First-principles data

A Zn atom (bonded to 4 O; 3.72 Å from the defect) at an O vacancy holding one H (charge -1; as H on metal; the missing O was bonded to 2 Ga and 2 Zn; nearest metals Zn at 1.3 Å, Ga at 1.9 Å, Ga at 2.4 Å, Zn at 2.5 Å and Zn at 2.9 Å) in amorphous InGaZnO_x (In/Ga/Zn molar ratio 1/1/4) was studied in DFT (r2SCAN) (remark: such values missed their lab check; a learned potential made the glass; metals trap two of the electrons, and in HSE06 such forms are almost never as stable as charge +1), where its quadrupole coupling C_Q of ⁶⁷Zn equals 23.0 MHz and its field-gradient asymmetry η equals 0.39. Within hybrid DFT (HSE06), the V_W–H_i center in 2H-tungsten(IV) selenide (2H polytype, at the measured lattice, charge -2, Cs but nearly C2v symmetry) is found to have a mean distance from H to 2 W neighbours (for the defect's H) of 1.878 Å.